First-principles data

Task: estimate the r2SCAN result for O on As's site in zinc-blende AlAs (space group F-43m) (net spin 1 μB at charge 0 and 0 μB at charge -1) (remark: one vibration describes it poorly; such values missed their lab check).
Answer: HR factor, q = 0, starting at the q = -1 geometry 56, energy of the effective phonon mode at charge 0, 1D configuration coordinate for the 0/-1 transition 15 meV, HR factor, q = -1, starting at the q = 0 geometry 28, energy of the effective phonon mode at charge -1, 1D configuration coordinate for the 0/-1 transition 22 meV and FWHM at 0 K of the luminescence from hole capture by a centre of charge -1 0.22 eV

Q: What does r2SCAN give for an O atom (bonded to 1 In and 3 Zn at 1.96 to 2.13 Å) in amorphous In-Ga-Zn oxide (In:Ga:Zn = 5:1:6) (defect-free, quenched sample 6) (remark: such values missed their lab check; a learned potential made the glass)?
A: The oxygen-17 quadrupolar coupling C_Q is 2.51 MHz and the electric-field-gradient (EFG) asymmetry η is 0.72.

Q: What does DD-PBE0 on HSE06 geometries give for Mn on Ga's site next to interstitial N in wurtzite GaN (space group P63mc) (charge -1, spin 2, about Cs symmetry, nucleus: Ga with 4 N at 1.89 to 1.96 Å, 3.21 Å from the atom with the most spin, mean of 2 alike)?
A: The ⁶⁹Ga nuclear quadrupole coupling eQV_zz/h is -14.1 MHz and the local spin population from Voronoi analysis is 0.008 electrons.

Q: What does rev-vdW-DF2 give for the band of the symmetric Mo-N stretch of NH2 bonded to two Mo (one mode per cell) at the reacting site after the step NH3 → NH2* + H* (NH3 dissociates at a bond to H) on bare Mo(110) (1.1 nm² cell) (remark: such values missed their lab check in r2SCAN+rVV10; the product may have lower forms)?
A: The ω_harm is 508 cm⁻¹.

Task: estimate the r2SCAN on r2SCAN+rVV10 geometries result for a surface Si atom (bonded to Si and 2 Ge, and to As of the adsorbate; 0.4 Å below the adsorbate-free surface's top heavy atom) beside reacted AsH3 (split into AsH2 (on Si) and H (on Si)) on clean, dimerized Si0.5Ge0.5(100) with p(2x2) dimer buckling (coverage 0.82 × 10¹⁴ cm⁻²) (remark: one random arrangement of the alloy; other products may be lower).
Answer: net Bader charge of the silicon atom in the ground state 0.41 e and Si Bader charge (core-hole state, incl. hole charge) -0.68 e

Q: What does r2SCAN give for a gallium–silicon defect pair (Ga_{As}–Si_{As}) in ZB gallium monoarsenide (charge -1, Cs symmetry, local vibrational mode: the 3rd highest of 3) (remark: the structure may be metastable in r2SCAN; a nearby empty level may soften the modes too much)?
A: The harmonic vibrational wavenumber is 328 cm⁻¹, the vibrational wavenumber in the harmonic approximation using a cell with 64 sites and a single k point is 314 cm⁻¹ and the ω_harm (defect ²⁸Si → ³⁰Si) is 319 cm⁻¹.

Q: What does TASK on r2SCAN geometries give for BAs (F-43m) at 3.12% Si occupancy of the B site (1.1×10²¹ Si atoms per cm³) (periodic neutral impurities, r2SCAN lattice of the undoped host, spin-orbit coupling neglected) (remark: not checked against measurements)?
A: The energy shift of the top of the valence band on doping, with the cores of the host atoms lined up is -0.049 eV, the spectral weight retained by the valence band edge is 99 %, the atom-projected weight of Si at the valence band edge E_V is 1.1 %, the doping-induced conduction band edge shift (aligned at the host cores) is -0.125 eV, the unfolded spectral weight of the conduction band minimum is 99 % and the silicon character of the conduction band edge is 4.1 %.

Q: What does r2SCAN give for an In atom (with a share of the trapped electrons; neighbours O at 2.07, 2.18, 2.27 and 2.44 Å; nearest metal Ga at 2.59 Å; 2.16 Å from the defect) at an O vacancy holding one H (charge -1; as H on metal; the missing O was bonded to 1 In, 1 Ga and 2 Zn; nearest metals Zn at 1.9 Å, Zn at 2.0 Å, Ga at 2.0 Å, In at 2.2 Å and Zn at 2.8 Å) in amorphous oxide with a metal composition of In:Ga:Zn = 1:3:6 (remark: not checked against measurements; a learned potential made the glass; it may ionize in a larger cell; metals trap two of the electrons, and in HSE06 such forms are almost never as stable as charge +1; without the cell's charged background, about 0.2 eV higher per unit of positive charge; with the core hole its sign may differ)?
A: The In 1s binding energy shift without final-state effects, relative to the In average in the defect-free film is -0.11 eV and the initial-state In 1s core-level binding energy shift relative to the same atom in the defect-free structure is -0.28 eV.

Task: estimate the RPBE//rev-vdW-DF2 result for the surface dissociation step Al(C2H5)F* + * → Al(C2H5)* + F* on Al/Ru-terminated RuAl(110) (remark: this method puts whole depositions too far uphill).
Answer: energy of reaction with all species adsorbed separately 0.46 eV

Q: What does r2SCAN on HSE06 geometries give for O on N's site next to S on N's site in BN (space group F-43m) (charge +1, spin 1/2, about Cs symmetry, nucleus: N with 4 B at 1.53 to 1.58 Å, 4.0 Å from the atom with the most spin) (remark: this charge is never the stable one; in a test radical the isotropic part was over 25% off the all-electron value)?
A: The ¹⁴N isotropic hyperfine coupling constant is 12.1 MHz and the dipolar hyperfine coupling T of ¹⁴N (A∥ = A_iso + 2T) is 0.57 MHz.

Task: estimate the RPBE ΔSCF on r2SCAN+rVV10 geometries result for an N atom (bonded to 2 C and Ge; N-C 1.44 to 1.45 Å, N-Ge 1.82 Å; one of 2 alike) of intact adsorbed Ge(NMe2)4 on bare Cu(111) (coverage 1.14 per nm²) (remark: its lab check passed, but had no case like this; the hole is probably overscreened in this small cell).
Answer: N 1s binding energy (referenced to the Fermi level, calibrated to one measured line) 399.42 eV

Q: What does rev-vdW-DF2 give for the reaction IrCl(CO)3* → IrCl(CO)2* + CO* on Si-terminated IrSi(011) (axes b < a < c) precovered with 7.6 CH3 per nm² (lateral cell area: 1.57 nm²) (remark: this method missed its lab check on clean surfaces' barriers; the layer rearranges into a higher form than its reference, and a lower one may exist; any barrier to entering the layer is left out)?
A: The saddle-point energy with respect to the gaseous reactant is 0.24 eV.